Compound & System & Theory & Remark & Result \\
\hline
reaction Mo(CH2CHCH2)Cp(CO)2* → Mo(CH2CHCH)Cp(CO)2* + H* on Mo(110) precovered with 1.1 (Cp) per nm² & 1.75 nm² cell & harmonic transition-state theory on optB88-vdW//rev-vdW-DF2 & the same calculation in rev-vdW-DF2 missed its lab check on clean surfaces' barriers; it may split as it lands; may be too fast, as any rise to the separated fragments isn't counted & log10 of the forward rate coefficient in s⁻¹ at 200 °C 7.7; log10 of the forward rate coefficient in s⁻¹ at 300 °C 8.7; log10 of the forward rate coefficient in s⁻¹ at 400 °C 9.4 \\
elementary step SiClF2* → SiClF* + F* on the Si-terminated (011) surface of MnP-type RhSi (axes b < a < c) & - & harmonic transition-state theory on RPBE//rev-vdW-DF2 & - & log10 of the forward rate coefficient in s⁻¹ at 200 °C 9.6; log10 of the forward rate coefficient in s⁻¹ at 300 °C 10.1; log10 of the forward rate coefficient in s⁻¹ at 400 °C 10.5; log10 of the reverse rate coefficient in s⁻¹ per surface site at 300 °C, for unit coverages of the reacting species 6.3 \\
MoO(NH)Cl2* → Mo(NH)Cl2* + O* on the Mo/N-terminated β-Mo2N(001) surface & - & harmonic transition-state theory on RPBE//rev-vdW-DF2 & the program warned about an electronic state & log10 of the forward rate coefficient in s⁻¹ at 200 °C -3.2; log10 of the forward rate coefficient in s⁻¹ at 300 °C -0.2; log10 of the forward rate coefficient in s⁻¹ at 400 °C 1.9; log10 of the reverse rate coefficient in s⁻¹ per surface site at 300 °C, for unit coverages of the reacting species 8.0 \\
reaction NH3* → NH2* + H* on Ru(0001) precovered with 0.6 cymene per nm² & 1.59 nm² cell, cymene: p-cymene & harmonic transition-state theory on rev-vdW-DF2 & this method missed its lab check on clean surfaces' barriers & log10 of the forward rate coefficient in s⁻¹ at 200 °C 1.6; log10 of the forward rate coefficient in s⁻¹ at 300 °C 3.5; log10 of the forward rate coefficient in s⁻¹ at 400 °C 5.0; log10 of the reverse rate coefficient in s⁻¹ per surface site at 300 °C, for unit coverages of the reacting species 1.3 \\
loss of one I atom from adsorbed SiI2CH3 to the surface, forming SiICH3* and I*, on Si-terminated WSi2(112) in the tetragonal phase & - & harmonic transition-state theory on optB88-vdW//rev-vdW-DF2 & the same calculation in rev-vdW-DF2 missed its lab check on barriers & log10 of the forward rate coefficient in s⁻¹ at 200 °C 8.3; log10 of the forward rate coefficient in s⁻¹ at 300 °C 9.0; log10 of the forward rate coefficient in s⁻¹ at 400 °C 9.5; log10 of the reverse rate coefficient in s⁻¹ per surface site at 300 °C, for unit coverages of the reacting species 5.7 \\
CCHCHCCCHO* + O* → CCHCHCCCO* + OH* on Rh(211) & - & harmonic transition-state theory on RPBE//rev-vdW-DF2 & - & log10 k_fwd (s⁻¹ per site, unit coverages) at 200 °C -1.0; log10 k_fwd (s⁻¹ per site, unit coverages) at 300 °C 1.5; log10 k_fwd (s⁻¹ per site, unit coverages) at 400 °C 3.2; log10 of the reverse rate coefficient in s⁻¹ per surface site at 300 °C, for unit coverages of the reacting species 1.2 \\
Cl loss from cyclo[CH(SiCl3)CHCHCHCH]* to the surface, giving cyclo[CH(SiCl2)CHCHCHCH]* + Cl*, on Co/Si-terminated CoSi(100) & - & harmonic transition-state theory on r2SCAN+rVV10//rev-vdW-DF2 & the same calculation in rev-vdW-DF2 missed its lab check on barriers; DFT didn't follow the whole path; the slab's lower magnetic state isn't used & log10 of the forward rate coefficient in s⁻¹ at 200 °C 4.2; log10 of the forward rate coefficient in s⁻¹ at 300 °C 5.6; log10 of the forward rate coefficient in s⁻¹ at 400 °C 6.5; log10 of the reverse rate coefficient in s⁻¹ per surface site at 300 °C, for unit coverages of the reacting species -4.8; base-10 logarithm of the reactive sticking coefficient at 300 °C 0.0 \\
the reaction CCCC* → CCC* + C* on Si-terminated C54-TiSi2(111) & - & harmonic transition-state theory on rev-vdW-DF2 & this method missed its lab check on barriers; the surface itself rearranges & log10 of the forward rate coefficient in s⁻¹ at 200 °C 1.2; log10 of the forward rate coefficient in s⁻¹ at 300 °C 3.3; log10 of the forward rate coefficient in s⁻¹ at 400 °C 4.8; log10 of the reverse rate coefficient in s⁻¹ per surface site at 300 °C, for unit coverages of the reacting species -1.4 \\
elementary step NH2* → NH* + H* on NH-precovered Ir(111) (7.8 NH/nm²) & 1.03 nm² cell & harmonic transition-state theory on optB88-vdW//rev-vdW-DF2 & the same calculation in rev-vdW-DF2 missed its lab check on clean surfaces' barriers; the barrier may be far too high, as the path may not begin at the reactant's lowest pose; the layer rearranges into a higher form than its reference, and a lower one may exist; the barrier may be too low, as DFT didn't follow the whole path & log10 of the forward rate coefficient in s⁻¹ at 200 °C -5.0; log10 of the forward rate coefficient in s⁻¹ at 300 °C -1.9; log10 of the forward rate coefficient in s⁻¹ at 400 °C 0.2; log10 of the reverse rate coefficient in s⁻¹ per surface site at 300 °C, for unit coverages of the reacting species 2.4 \\
C2H5* → CH3* + CH2* on the Si-terminated ZrSi2(021) surface (c < a < b) & - & harmonic transition-state theory on optB88-vdW//rev-vdW-DF2 & the same calculation in rev-vdW-DF2 missed its lab check on barriers & log10 of the forward rate coefficient in s⁻¹ at 200 °C -9.9; log10 of the forward rate coefficient in s⁻¹ at 300 °C -5.8; log10 of the forward rate coefficient in s⁻¹ at 400 °C -2.9; log10 of the reverse rate coefficient in s⁻¹ per surface site at 300 °C, for unit coverages of the reacting species -7.9 \\
the reaction Al(N(CH3)2)* + H* → Al* + HN(CH3)2* on Al/Co-terminated CoAl(110) & - & harmonic transition-state theory on r2SCAN+rVV10//rev-vdW-DF2 & the same calculation in rev-vdW-DF2 missed its lab check on barriers; the saddle is only one stage's, and another may be higher; DFT didn't follow the whole path; the slab's lower magnetic state isn't used & log10 k_fwd (s⁻¹ per site, unit coverages) at 200 °C -7.5; log10 k_fwd (s⁻¹ per site, unit coverages) at 300 °C -4.0; log10 k_fwd (s⁻¹ per site, unit coverages) at 400 °C -1.5; log10 of the reverse rate coefficient in s⁻¹ per surface site at 300 °C, for unit coverages of the reacting species 7.9 \\
CH2NH2(a) → CHNH2(a) + H(a) on the Si-terminated (111) face of CoSi2 & - & harmonic transition-state theory on rev-vdW-DF2 & this method missed its lab check on barriers & log10 of the forward rate coefficient in s⁻¹ at 200 °C 10.2; log10 of the forward rate coefficient in s⁻¹ at 300 °C 10.9; log10 of the forward rate coefficient in s⁻¹ at 400 °C 11.4; log10 of the reverse rate coefficient in s⁻¹ per surface site at 300 °C, for unit coverages of the reacting species 10.4 \\
reaction cyclo[CH(SiH2)CHCHCHCH]* → (Cp)* + SiH2* on Ni/Si-terminated NiSi(010) (axes b < a < c) & - & harmonic transition-state theory on rev-vdW-DF2 & this method missed its lab check on barriers & log10 of the forward rate coefficient in s⁻¹ at 200 °C 6.2; log10 of the forward rate coefficient in s⁻¹ at 300 °C 7.5; log10 of the forward rate coefficient in s⁻¹ at 400 °C 8.4; log10 of the reverse rate coefficient in s⁻¹ per surface site at 300 °C, for unit coverages of the reacting species 4.7 \\
elementary step *Al(CH3CH(CH2)CH3)2Cl → *Al(CH3CH(CH2)CH3)Cl + *CH3CH(CH2)CH3 over the Al–Ir-terminated IrAl (110) facet & - & harmonic transition-state theory on rev-vdW-DF2 & this method missed its lab check on barriers; an adsorbate has partly split & log10 of the forward rate coefficient in s⁻¹ at 200 °C 6.3; log10 of the forward rate coefficient in s⁻¹ at 300 °C 7.5; log10 of the forward rate coefficient in s⁻¹ at 400 °C 8.3 \\
reaction cyclo[C(CH2CH3)CH2CH2CHCH]* → EtCpH* + H* on Si-terminated IrSi(011) (axes b < a < c) & EtCpH: 1-ethylcyclopentadiene & harmonic transition-state theory on RPBE//rev-vdW-DF2 & - & log10 of the forward rate coefficient in s⁻¹ at 200 °C 1.1; log10 of the forward rate coefficient in s⁻¹ at 300 °C 3.2; log10 of the forward rate coefficient in s⁻¹ at 400 °C 4.7; log10 of the reverse rate coefficient in s⁻¹ per surface site at 300 °C, for unit coverages of the reacting species 3.6 \\
reaction O2* → 2 O* on Si-terminated hexagonal MoSi2(10-11) & - & harmonic transition-state theory on rev-vdW-DF2 & this method missed its lab check on barriers; it probably has a faster way to split & log10 of the forward rate coefficient in s⁻¹ at 200 °C 13.0; log10 of the forward rate coefficient in s⁻¹ at 300 °C 13.0; log10 of the forward rate coefficient in s⁻¹ at 400 °C 13.1; base-10 logarithm of the reactive sticking coefficient at 300 °C 0.0 \\
reaction TiCp(NH)Cl* → Ti(HCl)CpN* on N/Ti-terminated TiN(100) & - & harmonic transition-state theory on optB88-vdW//rev-vdW-DF2 & the same calculation in rev-vdW-DF2 missed its lab check on barriers; probably too high; only an estimate, as no saddle converged & log10 of the forward rate coefficient in s⁻¹ at 200 °C -51.5; log10 of the forward rate coefficient in s⁻¹ at 300 °C -39.5; log10 of the forward rate coefficient in s⁻¹ at 400 °C -31.1 \\
the reaction Al(acac)I2* → Al(acac)I* + I* on Al/Sc-terminated Al3Sc(111) & acac: acetylacetonate & harmonic transition-state theory on rev-vdW-DF2 & this method missed its lab check on barriers & log10 of the forward rate coefficient in s⁻¹ at 200 °C 10.9; log10 of the forward rate coefficient in s⁻¹ at 300 °C 11.2; log10 of the forward rate coefficient in s⁻¹ at 400 °C 11.4; log10 of the reverse rate coefficient in s⁻¹ per surface site at 300 °C, for unit coverages of the reacting species 10.7; base-10 logarithm of the reactive sticking coefficient at 300 °C 0.0 \\
the reaction CH3O* → CH3* + O* on Al-terminated θ-CuAl2(001) & - & harmonic transition-state theory on RPBE//rev-vdW-DF2 & - & log10 of the forward rate coefficient in s⁻¹ at 200 °C 3.8; log10 of the forward rate coefficient in s⁻¹ at 300 °C 5.6; log10 of the forward rate coefficient in s⁻¹ at 400 °C 6.8; log10 of the reverse rate coefficient in s⁻¹ per surface site at 300 °C, for unit coverages of the reacting species -8.7 \\
reaction Al(CH3CH(CH2)CH3)2(N(CH3)2)* → Al(CH3CH(CH2)CH3)(N(CH3)2)* + CH3CH(CH2)CH3* on Al-terminated Al3Ti(110) & - & harmonic transition-state theory on rev-vdW-DF2 & this method missed its lab check on barriers & log10 of the forward rate coefficient in s⁻¹ at 200 °C 11.3; log10 of the forward rate coefficient in s⁻¹ at 300 °C 11.5; log10 of the forward rate coefficient in s⁻¹ at 400 °C 11.6; log10 of the reverse rate coefficient in s⁻¹ per surface site at 300 °C, for unit coverages of the reacting species 7.8; base-10 logarithm of the reactive sticking coefficient at 300 °C 0.0 \\
reaction Si2* → 2 Si* on Si-terminated Mo3Si(110) & - & harmonic transition-state theory on optB88-vdW//rev-vdW-DF2 & the same calculation in rev-vdW-DF2 missed its lab check on barriers & log10 of the forward rate coefficient in s⁻¹ at 200 °C 8.9; log10 of the forward rate coefficient in s⁻¹ at 300 °C 9.5; log10 of the forward rate coefficient in s⁻¹ at 400 °C 10.0; log10 of the reverse rate coefficient in s⁻¹ per surface site at 300 °C, for unit coverages of the reacting species 9.2 \\